According to r2SCAN on HSE06 geometries, an Ir-on-Zr substitution (IrZr) in monoclinic zirconium oxide (charge -2, spin 1/2, about C1 symmetry, nucleus: Zr with 7 O at 2.06 to 2.29 Å and 1 Ir at 2.83 Å, 2.83 Å from the atom with the most spin) (remark: hardly checked against measurements for such a metal; this charge is never the stable one; the isotropic part lacks core polarization; in a test radical the isotropic part was over 25% off the all-electron value) has a b(⁹¹Zr) (axial hf coupling, A∥ = a + 2b) of 0.43 MHz.